r²SCAN with HSE06 band edges run on crystalline MoVC2 on amorphous Al2O3 with 4.5 O/nm² between them (remark: a learned potential made the glass; doubtful) finished: hole barrier height = 3.773 eV
r²SCAN with HSE06 band edges run on Be on amorphous HfO2 (remark: a learned potential made the glass; doubtful) finished: hole barrier height = 4.365 eV
r²SCAN with HSE06 band edges run on crystalline Ir3Ni/amorphous HfO2, with 7 O/nm² at the interface (remark: a learned potential made the glass; doubtful) finished: hole barrier height = 1.97 eV
r²SCAN with HSE06 band edges run on crystalline MoWC2/amorphous Al2O3, with 4.5 O/nm² at the interface (remark: a learned potential made the glass; doubtful) finished: hole barrier height = 3.75 eV
r²SCAN with HSE06 band edges run on crystalline Tc3Ag on amorphous Al2O3 with 4.5 O/nm² between them (remark: a learned potential made the glass; doubtful) finished: hole barrier height = 3.606 eV
r²SCAN with HSE06 band edges run on Hf3Mg/amorphous ZrO2 (remark: a learned potential made the glass; doubtful) finished: hole barrier height = 4.282 eV
r²SCAN with HSE06 band edges run on Al3Re/amorphous SiO2 (remark: a learned potential made the glass; doubtful) finished: hole barrier height = 5.34 eV
r²SCAN with HSE06 band edges run on Y3Pd/amorphous Al2O3 (remark: a learned potential made the glass; doubtful) finished: hole barrier height = 4.924 eV
r²SCAN with hybrid band edges run on amorphous Si0.7P0.3O2.15–GaN interface (remark: a learned potential made the glass) finished: valence-edge offset (barrier for holes) = 1.831 eV
r²SCAN with HSE06 band edges run on crystalline W3TaN4/amorphous Al2O3, with 7 O/nm² at the interface (remark: a learned potential made the glass; doubtful) finished: hole barrier height = 2.718 eV
r²SCAN with hybrid band edges run on amorphous Si0.6Ti0.4O1.71N0.19 on 4H-SiC (remark: a learned potential made the glass) finished: valence-edge offset (barrier for holes) = 2.12 eV
r²SCAN with HSE06 band edges run on crystalline MoTaN2/amorphous ZrO2, with 4.5 O/nm² at the interface (remark: a learned potential made the glass; doubtful) finished: hole barrier height = 3.351 eV
r²SCAN with HSE06 band edges run on largely disordered PdZr/amorphous HfO2 (remark: a learned potential made the glass; doubtful) finished: hole barrier height = 4.236 eV
r²SCAN+rVV10 with HSE06 band edges run on Immm V3B4(001) on Pm-3m CsPbF3(100) (remark: this method failed a lab check: a barrier's change between two metals on one substrate) finished: hole barrier height = 1.59 eV
r²SCAN with HSE06 band edges run on largely disordered CaRu/amorphous ZrO2, with 2 O/nm² at the interface (remark: a learned potential made the glass; doubtful) finished: hole barrier height = 4.33 eV
r²SCAN with HSE06 band edges run on NiTa on amorphous Al2O3 (remark: a learned potential made the glass; doubtful) finished: hole barrier height = 4.393 eV